DFT results

crystal & method & remark & result \\
\hline
peroxy linkage formed by self-trapped holes (charge state +2) in an amorphous oxide of In and Zn in the atomic ratio 1:1 & HISS & a learned potential made the glass; not checked against measurements, and a related check on crystals missed & standard deviation over sites at the top of the valence band of the transition level (+2/0) 0.32 eV; standard deviation over sites at the top of the valence band of the transition level above valence band (+2/0) 0.29 eV \\
cleavage of SiI3CH3* into CH3* and SiI3* on PtSi(011) terminated by Si (axis convention b < a < c) & r2SCAN+rVV10//rev-vdW-DF2 & the same calculation in rev-vdW-DF2 missed its lab check; only an estimate, as no saddle converged; further bonds break past the saddle & activation barrier from the adsorbed reactant 1.57 eV; energy of the transition state relative to the gas-phase reactant 0.82 eV \\